Simulation summary

## Ag1 As1 Cl6 Fr2 in Fm-3m, (001)-plane biaxial strain: -2.4%
r²SCAN+rVV10 results
computed energy gap: 1.26 eV

## Ba6 S8 Zr1 in Fm-3m
rVV10 results
computed energy gap: 2.13 eV

## Al1 Ca1 Ga1 S4 in Cmcm
PBEsol results
computed energy gap: 1.52 eV

## Ag1 Ga2 Zr1 in P4/mmm
HSE06 results
computed energy gap: 0.00 eV

## wurtzite BeTe in P63mc, (11-20)-plane biaxial strain: +1.5%
PBEsol results
computed energy gap: 2.02 eV
experimental value: unstrained BeTe (F-43m): band gap = 2.8 eV (indirect)

## C1 N4 Sn2 in Aea2
HSE06 results
computed energy gap: 2.95 eV

## Cl6 Cu2 In1 Tl1 in R-3, P = 1 GPa
GW (G₀W₀@HSE06) results
computed energy gap: 3.63 eV

## As2 La1 Pd2 Sr1 in C2/m
HSE06 results
computed energy gap: 0.00 eV

## HfZr4Ag in P4/mmm
HSE06 results
computed energy gap: 0.00 eV

## Rb2TiBr6 in I4/m, on the lattice of Rb2ZrBr6
evGW0@r²SCAN results
computed energy gap: 4.36 eV

## Ba2 O5 Rb1 Ta1 in Immm, (010)-plane biaxial strain: +1.6%, cell clamped out of plane
HSE06 results
computed energy gap: 4.64 eV

## NaLiBe2P2 in P-3m1, on the lattice of NaLiBe2As2
HSE12 results
computed energy gap: 2.65 eV